Computed values

amorphous SiO₂ with a methylated surface, used as a model of SiOCH, having 2.8 Si-CH₃ and 1.4 OH per square nanometer, reaction O-H* + Ta(NtBu)(NMe2)3 → O-Ta(NtBu)(NMe2)2* + HNMe2 (Ta(NtBu)(NMe2)3 = (tert-butylimido)tris(dimethylamido)tantalum) at a full inhibitor layer of (dimethylamino)trimethylsilane (bound by SiMe3(NMe2) + H* → SiC3H9* + C2H7N; 0.7 per nm²), 1.45 nm² cell, gas at 10 Pa by transition-state theory on r2SCAN+rVV10 (remark: not checked against measurements; one patch of a glass that a learned potential made; the slab may have a lower form; with estimated vibrations) => Arrhenius activation energy referenced to the adsorbed state at 250 °C 0.58 eV, log10 of the prefactor of the reaction from the adsorbed state in s⁻¹ at 250 °C 12.6, lg(k/s⁻¹) for the reaction starting from the adsorbed state, 250 °C 7.1, log10(k_rev/s⁻¹) at 250 °C 5.2, log10 of the reactive sticking coefficient at 250 °C -4.8